First-principles data

Formula & Space group & System & Theory & Result \\
\hline
VAgGa$_{2}$ & P4/mmm & - & PBEsol+DMFT & calculated band gap E$_{g}$ 0.00 eV \\
CuPtB$_{2}$ & I$\bar{4}$m2 & at a pressure of 4.5 GPa & GGA-PBEsol & mean density of states in a window of roughly ±0.2 eV centred on E$_{F}$ 0.268 states/eV per atom; mean carrier speed at the Fermi energy 7.753 10⁵ m/s \\